At the PBEsol level, lithium magnesium germanate (No. 12) shows a compression modulus of 113 GPa.